Within DFT-HSE06, the scandium–calcium complex (Sc$_{\mathrm{Al}}$–Ca$_{\mathrm{Al}}$) in aluminum nitride AlN (charge 0, spin 1/2, about C1 symmetry, nucleus: Al with 4 N at 1.85 to 1.90 Å, 1.9 Å from the atom with the most spin) (remark: the isotropic part lacks core polarization) is found to have an isotropic ²⁷Al HFCC of -28.6 MHz and a ²⁷Al dipolar hyperfine coupling b (A$_∥$ = a$_{iso}$ + 2b) of 0.90 MHz. The vacancy–calcium complex (V$_{\mathrm{Al}}$–Ca$_{\mathrm{Al}}$) in α-Al$_2$O$_3$ (charge -3, spin 1/2, about C1 symmetry, nucleus: Al with 6 O at 1.83 to 1.98 Å, 1.83 Å from the atom with the most spin) was studied in DFT-HSE06 (remark: the isotropic part lacks core polarization), where its isotropic ²⁷Al HFCC equals -26.8 MHz and its ²⁷Al dipolar hyperfine coupling b (A$_∥$ = a$_{iso}$ + 2b) equals 0.86 MHz.